First-principles data

| Formula | Space group | System | Method | Remark | Result |
|---|---|---|---|---|---|
| EuB3O6 | C2/c | neutral O vacancy (site 2 of 3), 40-atom cell | PBEsol | - | mean outward displacement of first-shell atoms from the defect site 0.382 Å; maximum displacement of a host atom from its unrelaxed position 0.886 Å |
| Sc3In3Al2N8 | P3m1, trigonal | Co_Al center (site 2 of 2), 1 in 4 | r2SCAN | - | net spin magnetic moment per cell 4 μ_B; largest local magnetic moment (spin contribution) 2.693 μ_B |
| CaAuInGa(1 0 0) surface | C2/m, monoclinic | 10.4 Å film | HISS | - | WF 3.24 eV |
| MgScZr2 | Pmm2 | - | TM | - | near-Fermi-level density of states (DOS, window half-width ≈ 0.2 eV) 0.986 states/eV per atom; average Fermi velocity 2.305 10⁵ m/s |
| Hf3Ni2Zn | P4/mmm, tetragonal | - | GAM | - | near-Fermi-level density of states (DOS, window half-width ≈ 0.4 eV) 0.966 states/eV per atom |
| La2YLuO6 | R3, rhombohedral | - | r2SCAN | - | conduction-band effective mass 0.61 m₀ |
| TiCu3Zn4 | P4/mmm | Li substituting for Cu (site 3 of 3), 1 in 12 | r2SCAN | - | substitution energy E_sub -0.46 eV |
| Hf2FeCoNi5 | P-1 | - | r2SCAN | - | average distance d_avg from Ni to the 8 nearest atoms 2.527 Å |
| ScZrTi2P2 | I4mm, tetragonal | V_P^{0} center (next to 4 Sc, 4 Ti and 1 Zr), 30-atom cell | HSE06 | - | near-Fermi-level density of states (DOS, window half-width ≈ 0.4 eV) 0.533 states/eV per atom |
| PbCdS2 | P1, triclinic | V_Pb^{0} center (site 3 of 3), 24-atom cell, from the pure elements | PBEsol | - | energy of formation 2.14 eV |
| InAlSbAs | P3m1, trigonal | - | HSE06 | - | V/N 28.8 A^3/atom |
| Sr2AuAl(11-20) surface | R3m, rhombohedral | 4.5 Å film | r2SCAN | doubtful | near-Fermi-level density of states (DOS, window half-width ≈ 0.2 eV) 0.915 states/eV per atom |
| Ba8Sr2Ca | P-1, triclinic | V_Sr^{0} center, 33-atom cell, from the pure elements | PET-MAD-S 1.6 (machine-learned potential) | - | energy of formation 0.90 eV |
| CaV2O5 | P21/m, monoclinic | Li_Ca center, 1 in 4 | HSE06 | doubtful | computed width of the largest electronic gap close to EF 2.252 eV; net spin magnetic moment per cell 0.000 μ_B; largest local magnetic moment (spin contribution) 0.686 μ_B |
| Ta2TiPt2Se10 | P1, triclinic | V_Se^{0} center (site 3 of 10), 30-atom cell | r2SCAN+rVV10 | - | near-Fermi-level density of states (DOS, window half-width ≈ 0.4 eV) 0.339 states/eV per atom |
| MgZn7O8 | Cm | neutral Zn vacancy (site 1 of 5), 32-atom cell | r2SCAN | - | computed width of the largest electronic gap close to EF 1.462 eV; computed energy separation between the highest filled and lowest empty states 0.000 eV |
| Hf3CoGe2(1 0 0) surface | Pnma, orthorhombic | 5.3 Å film | r2SCAN | - | WF 4.19 eV |
| Cr3Ni5 | Cmmm, orthorhombic | Au_Ni center (site 1 of 3), 1 in 20 | PET-OMat-S (machine-learned potential) | - | substitution energy E_sub 0.64 eV |
| Ca4MgGa3 | P4/mmm, tetragonal | V_Ga^{0} center (site 2 of 3), 32-atom cell, from the pure elements | PET-OMAD-S (machine-learned potential) | - | energy of formation 1.32 eV |
| ZrCu3(10-10) surface | P63/mmc, hexagonal | 9.7 Å film | PET-MAD-S 1.6 (machine-learned potential) | - | surface energy σ 1.69 J/m2 |
| Sc3NiC4 | Immm | (100) surface, 8.5 Å film | r2SCAN | - | WF 3.90 eV |
| rutile-type IrO2 | - | Pt_Ir center, 1 in 8 | r2SCAN | - | near-Fermi-level density of states (DOS, window half-width ≈ 0.4 eV) 0.451 states/eV per atom |
| KScTi2O6 | C2/c, monoclinic | - | HSE06 | - | V/N 15.9 A^3/atom |
| VMoMnFeAl | R3m | (11-20) surface, 4.1 Å film | r2SCAN | - | surface energy σ 2.73 J/m2 |